First-principles data

| Formula | Symmetry | Theory | Remark | Longitudinal wave velocity of the polycrystalline aggregate [km/s] | Transverse acoustic velocity vT in polycrystalline form [km/s] | Elastic-constant Debye temperature TD [K] |
|---|---|---|---|---|---|---|
| Fr2Mn2Br5Cl | Amm2 | PBEsol | not the ground state | 2.117 | 1.103 | 116.0 |
| Sc6TaVO2 | Fm-3m | SevenNet-0 (machine-learned potential) | - | 7.597 | 3.715 | 477.1 |
| Cu2GaAlSe3S | P1 | PBEsol | - | 4.873 | 2.525 | 307.4 |
| ZrTi5AgIn | Pmm2 | PBEsol | - | 5.509 | 3.008 | 384.6 |